Simulation summary

| formula | symmetry | system | functional | lowest zone-center optical phonon frequency (negative if imaginary) [cm⁻¹] |
|---|---|---|---|---|
| hexagonal TaB₂ | - | uniaxially strained by +1.2% along [112̄0] | r2SCAN | 387.8 |
| YAuPd4 | F-43m | - | PBEsol | 56.72 |
| PdAuSb₄ | P4/mmm, no. 123 | - | PET-OMat-S (machine-learned potential) | 59.35 |
| Zr₂WAg | P4/mmm, no. 123 | - | N12 | 107.1 |
| Ca₈Zn₆CdGa | Cmmm, no. 65 | - | PET-OMat-S (machine-learned potential) | 50.73 |
| CuAgGa₂S₃Te | Cm, no. 8 | - | MACE-MPA-0+D3(BJ) (machine-learned potential) | 49.79 |
| Ir₃PtCu₂Al₁₀ | Amm2, no. 38 | - | PET-MAD-S 1.6 (machine-learned potential) | -42.47 |
| MgLiP | P4/nmm, no. 129 | - | HSE12 | 167.0 |